DFT results

Ti2MoPd (space group #225), (110)-oriented surface, 11.0 Å thick film
functional: HSE06
work function: 4.5 eV